First-principles data

With r²SCAN, we obtain for Mg incorporated on the Na sublattice (Mg_{Na}) (site 1 of 2) in monoclinic Na₃Ag₂Cl₅ [C2/m, No. 12] (1/9 substitution) (remark: doubtful: it includes the strain energy of another functional's geometry) a substitution energy of 1.86 eV.

With PBEsol, we obtain for W substituting for Nb in NbMoN2 [P-6m2] (1 in 8) a substitution energy of 1.71 eV.

With LDA, we obtain for Mg substituting for Zn in CdZnSe2 [P-4m2] (1 in 8) (remark: doubtful: it includes the strain energy of another functional's geometry) a substitution energy of -0.98 eV.

With PBEsol, we obtain for Ta incorporated on the Mo sublattice (Ta_{Mo}) in tetragonal ReMoO₆ [P4mm, No. 99] (1/4 substitution) (remark: doubtful) a substitution energy of -2.05 eV.

Calculations on N incorporated on the O sublattice (N_{O}) in cubic argentous oxide (1/8 substitution) with LDA (remark: doubtful: it includes the strain energy of another functional's geometry) yield a substitution energy of 2.68 eV.

With r²SCAN, we obtain for Sr incorporated on the La sublattice (Sr_{La}) in lanthanum dititanate pyrochlore (1/8 substitution) (remark: doubtful: it includes the strain energy of another functional's geometry) a substitution energy of 3.78 eV.

With PBEsol, we obtain for Si incorporated on the B sublattice (Si_{B}) (site 1 of 3) in monoclinic B₃Al₄NAs₆ [Cm, No. 8] (1/9 substitution) a substitution energy of 0.13 eV.

Calculations on Zn incorporated on the In sublattice (Zn_{In}) (site 1 of 2) in trigonal ordered Ga₀.₅In₀.₅As [P3m1, No. 156] (1/8 substitution) with LDA yield a substitution energy of 0.16 eV.

With PBEsol, we obtain for Al substituting for Si in Ge3Si [P-6m2] (1 in 8) a substitution energy of 0.33 eV.

With RPBE, we obtain for F incorporated on the O sublattice (F_{O}) (next to 2 Zr) in tetragonal ordered BaHf₀.₅Zr₀.₅O₃ [P4/mmm, No. 123] (1/18 substitution) (remark: doubtful: it includes the strain energy of another functional's geometry) a substitution energy of 0.72 eV.

With rev-vdW-DF2, we obtain for Al substituting for Si in Ge2SiC [P-4m2] (1 in 8) (remark: doubtful: it includes the strain energy of another functional's geometry) a substitution energy of 0.62 eV.

With PBEsol, we obtain for P substituting for N in BC2N [P2221] (under -0.8% of biaxial strain in the (010) plane, 1 in 8) a substitution energy of 4.14 eV.

Calculations on Cu substituting for Cd in Cd3ZnS4 [P-43m] (1 in 12) with LDA yield a substitution energy of 1.33 eV.

Calculations on N incorporated on the O sublattice (N_{O}) in η-Zr₄Pd₂O (1/4 substitution) with SevenNet-l3i5 (machine-learned potential) yield a substitution energy of 1.69 eV.

Calculations on As substituting for Ge in diamond-cubic Ge [Fd-3m] (1 in 32) with MS2 (remark: doubtful: it includes the strain energy of another functional's geometry) yield a substitution energy of 0.69 eV.

Calculations on In incorporated on the Cd sublattice (In_{Cd}) in cubic Li₂AuCd [Fm-3m, No. 225] (1/8 substitution) with PBEsol yield a substitution energy of -0.08 eV.